First-principles data

Within WC, Bi$_{2}$SnHg (Fm-3m) (at 1.5 GPa) (remark: doubtful) is found to have a density of states within about 0.2 eV of the Fermi level of 0.653 states/eV per atom and a mean Fermi velocity of 8.262 10⁵ m/s.

Within rVV10, CuTe (copper monotelluride) (P4/nmm) is found to have a calculated band gap of 0.0 eV.

Within DFT-PBEsol, BaAg2VTeS2Se (P1) (on the lattice of BaAg2HfTeS2Se) is found to have a density of states within about 0.2 eV of the Fermi level of 0.429 states/eV per atom, a spin polarisation near the Fermi level of 99.98 % and a largest spin moment on one atom of 1.043 μB.

Within AM05, Zn$_{2}$CoY$_{3}$ (P4/mmm) (at 3 GPa) is found to have a spin polarisation near the Fermi level of -11.12 % and a largest spin moment on one atom of 0.516 μB.

Ti4PbSn (P-6m2) was studied in DFT-r2SCAN (remark: doubtful: two programs disagree under PBEsol), where its refractive index at 193 nm equals 1.939.

Ga$_{3}$B$_{4}$N$_{4}$P$_{3}$ (R3m) was studied in vdW-DF-cx, where its density of states within about 0.4 eV of the Fermi level equals 0.099 states/eV per atom.

Within MACE-MPA-0 (machine-learned potential), Pb$_{2}$ZrTiO$_{6}$ (PZT 50/50) (Pmm2) (remark: doubtful: it relaxed to a cell whose proportions differ from the given one's by over 8%; without LO-TO splitting) is found to have a highest zone-center phonon frequency of 739 cm-1.

Cu$_{3}$Ru$_{2}$Y (P6/mmm) was studied in PET-OMat-S (machine-learned potential), where its volume equals 16 Å³/atom.

Within SOGGA, Co$_{2}$WNb$_{2}$Ti (I4mm) (under biaxial strain of +1.5% in the (001) plane) is found to have a density of states within about 0.4 eV of the Fermi level of 1.137 states/eV per atom.

Within DFT-r2SCAN, BiCdAsO$_{5}$ (P-1) (remark: doubtful) is found to have a hole mass (harmonic mean over directions) of 2.579 m_e.

Within DFT-r2SCAN, Mg$_{10}$N$_{4}$SeS$_{3}$ (P1) is found to have a hole mass (harmonic mean over directions) of 0.483 m_e, a shear modulus (Hill average) of 45.36 GPa, a Young's modulus (Hill average) of 116.3 GPa, a Poisson's ratio (Hill average) of 0.282 and a longitudinal speed of sound in a polycrystal of 7.189 km/s.

Al$_{3}$N$_{2}$As (I-4m2) (under biaxial strain of +0.75% in the (001) plane) was studied in TM, where its density of states within about 0.2 eV of the Fermi level equals 0.059 states/eV per atom, its energy relative to the unstrained cell equals 0.293 meV/atom and its mean in-plane stress, positive in tension equals 0.631 GPa.